TaNi3AlGa in Pmm2 was studied in SG4, where its electronic density of states near the Fermi level (within about 0.4 eV) equals 0.675 states/eV per atom.